We ran HSE06+BSE on Ga5AlB2N8 [P3m1] and found that its refractive index at 589 nm with excitons is 2.342. When CdSr2O2I2 [#12] is calculated with HSE06+BSE, the refractive index at 589 nm with excitons is 2.287.